Computed values

Crystal; Space group; System; Theory; Remark; Computed band gap Eg [eV]; lab value
orthorhombic Mg2Mn2Te3Se; Fmm2; -; GW (G0W0 from r²SCAN); not the ground state; 2.52; -
rhombohedral InGaSTe; R3m; -; HISS; -; 1.67; -
UIr2Si2; P4/nmm; (100) surface, 4.1 Å film; TASK; not the ground state; 0.00; bulk UIr2Si2 (CaBe2Ge2 type, P4/nmm): band gap = 0 eV (a metal, no gap)
Si; C2/m; -; HISS; -; 1.46; Si (diamond, Fd-3m): band gap = 1.11 eV (298 K)
cubic ZrAu2Al; Fm-3m; -; optPBE-vdW; -; 0.00; -
cubic InNiGe; F-43m; -; r2SCAN; -; 0.00; -
tetragonal Si4CSn3; P-4m2; -; HSE06; -; 0.00; -
orthorhombic InGaAl6P4As4; Imm2; -; r²SCAN+D3(BJ); -; 1.48; -
cubic PdTl2Cl6; Fm-3m; -; HSE12; -; 2.54; -
monoclinic WMoSSe3; Pm; -; r²SCAN+D3(BJ); -; 0.97; -
triclinic Pb2Sn4Zn2SeS7; P1; -; HSE06; -; 1.20; -
monoclinic Pd8AuSn2; C2/m; -; HSEsol; -; 0.00; -